First-principles data

bare Rh(111), O atom (in C5H7O2; bonded to C, and to Rh of the surface) of the adsorbed product of the step Cu(acac)2 → Cu(acac)* + acac*, coverage 1.01 per nm² | r2SCAN on r2SCAN+rVV10 geometries (remark: the product may have lower forms) | ground-state QTAIM charge of O: -1.10 e | final-state Bader charge of O, including the core-hole charge: -0.71 e | increase in the adsorbate's Bader electron population with the core hole (an overestimate of the charge transfer): 0.76
amorphous Si3N4 with 4.3 NH2 and 4.3 NH per nm², reaction NH2* + H2S → SH* + NH3 (surface group's replacement), cell area 1.16 nm² | r2SCAN+rVV10 (remark: not checked against measurements; its edge-sharing tetrahedra may be unusually reactive; one patch of a glass that a learned potential made) | energy of the separated products relative to the separated reactants: -0.05 eV
Co diffusion along the (11-24)[1-100] symmetric tilt grain boundary in hcp Ru | DFT-PBEsol (remark: the same calculation in r2SCAN missed its lab check) | energy penalty for substitutional occupancy by Co relative to its most stable state there: 0.00 eV | energy of the Co_Ru–V_Ru pair relative to the most stable Co state there: 1.48 eV | energy penalty for Co as an interstitial or interstitialcy relative to its most stable state there: 0.24 eV
the reaction TaH2(NH3)Cp2* → TaH2Cp2* + NH3* on N-terminated ε-TaN(10-11) | rev-vdW-DF2 | d_TS(Ta-N), breaking bond: 3.80 Å | ν_imag of the transition state (magnitude, slab frozen): 65 cm-1 | total net Bader charge of the adsorbed species in the TS geometry: -0.77 e | change in forward activation energy on including zero-point energy: -0.11 eV